Calculated properties

r²SCAN predicts that chalcopyrite ZnSnSb₂ has a calculated VBM–CBM gap of 0.18 eV. Experiment gives it a band gap of 0.4 eV (chalcopyrite, 298 K).
LDA gives Sc4B2SbTe (P-6m2) a calculated VBM–CBM gap of 0.00 eV.
B1WC gives ScIn2Ga2N5 (Imm2) a calculated VBM–CBM gap of 1.79 eV.
DD-RSH-CAM+SOC gives LiSc₂TaO₆ (R3, no. 146) (+1.5% (0001) biaxial strain) a calculated VBM–CBM gap of 7.45 eV.